Simulation summary

When the reaction O-[C3H9Si]* + Ta(NMe2)5 → O-Ta(NMe2)4* + [C3H9Si]NMe2 (Ta(NMe2)5 = pentakis(dimethylamido)tantalum) at a full inhibitor layer of (dimethylamino)trimethylsilane (bound by SiMe3(NMe2) + H* → SiC3H9* + C2H7N; 2.8 per nm²) on amorphous SiO2 with 4.1 OH per nm² (1.45 nm² cell) is calculated with r2SCAN+rVV10 (remark: not checked against measurements; from a constrained structure, not a true saddle; one patch of a glass that a learned potential made; the slab has a lower form), the TS energy relative to separated reactants is 2.91 eV and the surface reaction barrier starting from the adsorbed state is 3.57 eV.